Computed values

a-In–Ga–Zn–O with cation ratio In:Ga:Zn = 5:1:3, O atom (bonded to 3 In and 2 Zn; to 2 In and 2 Zn without the defect; 2.80 Å from the defect) at an O vacancy with one H 3.7 Å away (charge +1; as H on metal; the missing O was bonded to 3 In and 1 Zn; the metals nearest to the vacant site are Zn at 1.6 Å, In at 2.1 Å, In at 2.6 Å, Zn at 3.0 Å and In at 3.0 Å) by HSE06 on r2SCAN geometries (remark: such values missed their lab check; a learned potential made the glass) → ¹⁷O C_Q -1.81 MHz
reaction HfH(NH2)(Cp)* → Hf(NH2)(Cp)* + H* on Hf/N-terminated HfN(100) by rev-vdW-DF2 (remark: this method missed its lab check) → Ea from the adsorbed reactant 1.02 eV
aluminum nitride AlN in P63mc, no. 186, (10-14) surface, wurtzite structure, 18.1 Å slab, relaxed in the 1×1 cell, cut between atomic planes 0.38 Å apart, with Al outermost on both sides, on one of the slab's two faces, for the Al atom 0.33 Å below the outermost atom by r²SCAN (remark: the clean faces are a reconstruction, which may need heat to form; may depend on the slab's thickness) → outward displacement from the ideal bulk position -0.21 Å, lateral atomic relaxation from the bulk-truncated position 0.37 Å, net Bader charge 2.34 e, d_min(Al-N) 1.789 Å, magnetic moment on the atom 0.01 μB
tetragonal BaTiO3 in P4mm, no. 99, C_{Ba} center by HSE (remark: the perfect host is probably unstable at 0 K; the host's gap is unsure) → E_CBM - E(0/+2) 0.00 eV
cubic In2O3, Ti_{In}–C_{O} pair, charge +2, spin 1/2, on the In site with 6 O at a mean 2.19 Å, about C1 symmetry, nucleus: In with 5 O at 2.12 to 2.16 Å, 3.46 Å from the atom with the most spin by HSE (remark: the isotropic part lacks core polarization) → smallest-magnitude principal value of the ¹¹⁵In hyperfine tensor 36.9 MHz, ¹¹⁵In A-tensor principal component (middle in magnitude) 37.3 MHz, largest-magnitude principal value of the ¹¹⁵In hyperfine tensor 46.2 MHz
surface reaction AlH(CH3)2_ad → Al(CH3)2_ad + H_ad on Al-terminated Al3Ti(110) in the presence of 10.0 coadsorbed Cl per nm², 1.4 nm² cell by harmonic transition-state theory on optB88-vdW//rev-vdW-DF2 (remark: the same calculation in rev-vdW-DF2 missed its lab check on clean surfaces' barriers; the surface itself rearranges; the layer rearranges into a lower form than its reference; an adsorbed state may be short-lived; the layer has a lower arrangement that the search missed; the barrier may be far too high, as the path may not begin at the reactant's lowest pose; the saddle has no imaginary mode on a rigid slab; may include a further rebuilding of the surface) → log10 of the reverse rate constant in s⁻¹ at 300 °C, per site at unit coverages 4.9
O3 on clean InAs(110), coverage 0.64 per nm², reacted: split into O2 (on As and In) and O (on As and In), 1 O-O bond opened by rev-vdW-DF2//r2SCAN+rVV10 (remark: the same calculation in r2SCAN+rVV10 missed its lab check; other products may be lower) → reactive adsorption energy E_ads vs. gas-phase adsorbate (more negative = stronger binding) -4.15 eV
CH3CH2OH(ads) → CH3CH2O(ads) + H(ads) on Mo(110) at an I precoverage of 5.3 nm⁻², 1.12 nm² cell by optB88-vdW//rev-vdW-DF2 (remark: the same calculation in rev-vdW-DF2 missed its lab check on clean surfaces' barriers; the layer rearranges into a higher form than its reference, and a lower one may exist; any barrier to entering the layer is left out) → TS energy vs. gas-phase reactant -0.32 eV
a Ga vacancy near the interface of Al2SiO5 on GaN(0001), 6.1 Å into the GaN from interface 1, the Ga face, (0001), of GaN against Al2SiO5, at a site bonded to 4 N by HSE (remark: one site in one model; the defect moves or rebonds away from this site; this method missed its lab check) → isotropic 14N hyperfine parameter at the most spin-polarized atom in charge state +2 54.6 MHz
tungsten nitride W2N in I41/amd, no. 141, isolated [110] wire in vacuum, 0.48 nm in diameter,, 9 atoms per repeat, as W6N3, 300 K, current along the wire by r²SCAN (remark: not checked against measurements; partly reconstructed from the ideal cut; magnetic here, unlike the bulk, perhaps spuriously; functionals differ widely on its moments; another spin state competes) → ballistic conductance Gb 1.00 G₀, ballistic electrical conductance divided by cross-section area 0.433 ×10¹⁵ S/m², ballistic conductance per unit area relative to bulk 0.498, conductivity relative to bulk at the same constant relaxation time 0.351, fraction of the ballistic conductance carried by the more conductive spin channel 50 %
Pca2₁ ZrO2:C (1.56% anion-site substitution, 1.56% of O sites vacant for charge compensation), stress-free, Zr32CO62 cell, lowest unconstrained path found for polarization reversal in 32 formula units by r2SCAN+rVV10 → cell volume per cation at the saddle point 33.96 Å3, theoretical VBM–CBM gap (at the transition state) 3.14 eV
fluorine substituting for oxygen in amorphous indium zinc oxide with In:Zn = 1:2, mean over sites by r2SCAN + transition-state theory (remark: a learned potential made the glass; not checked against measurements; a lower hop is often missed; one hop doesn't show how mobile it is) → log10 ν for the lowest-barrier F move to another site, ν in s⁻¹, q = +1, at 100 °C -2.7, log10 ν for the lowest-barrier F move to another site, ν in s⁻¹, q = +1, at 250 °C 1.8, log10 ν for the lowest-barrier F move to another site, ν in s⁻¹, q = +1, at 400 °C 4.3
amorphous InGaZnO4 quenched at 270 K/ps, Ga atom (bonded to 4 O; 2.54 Å from the defect) at an O vacancy with one H 4.6 Å away (charge +1; as H on metal; the missing O was bonded to 1 In and 3 Zn; the metals nearest to the vacant site are Zn at 1.9 Å, Zn at 2.3 Å, In at 2.6 Å, Zn at 2.9 Å and Ga at 3.2 Å) by HSE06 on r2SCAN geometries (remark: such values missed their lab check; a learned potential made the glass; includes a lasting rearrangement of the glass; the sign means little, as η is near 1) → ⁷¹Ga C_Q -18.8 MHz
CH3C(CH)O on the (111) surface of platinum by r2SCAN+rVV10//rev-vdW-DF2 (remark: the same calculation in rev-vdW-DF2 missed its lab check) → E_form (ref. CH4(g), H2O(g), H2(g)) 2.85 eV
CCHCC* dissociation to CCCC* + H* on the RuAl(110) surface exposing both Al and Ru by rev-vdW-DF2 → transition-state C–H bond length for the bond being broken 1.51 Å, absolute value of the transition-state imaginary frequency, frozen slab 934 cm⁻¹, net adsorbate charge at the transition state from Bader analysis -1.96 e, zero-point vibrational energy correction to the forward reaction barrier -0.15 eV
a-In–Ga–Zn–O with cation ratio In:Ga:Zn = 2:1:1, O atom (bonded to 3 In and 1 Ga; 3.37 Å from the defect) at an O vacancy with one H 2.3 Å away (charge -1; as H on metal; the missing O was bonded to 1 In, 1 Ga and 1 Zn; the metals nearest to the vacant site are Ga at 1.6 Å, In at 1.8 Å, Zn at 2.6 Å, Zn at 2.9 Å and Ga at 3.4 Å) by r²SCAN (remark: such values missed their lab check; a learned potential made the glass; metals trap two of the electrons, and in HSE06 such forms are almost never as stable as charge +1) → ¹⁷O C_Q -2.36 MHz, quadrupolar asymmetry parameter ηQ 0.79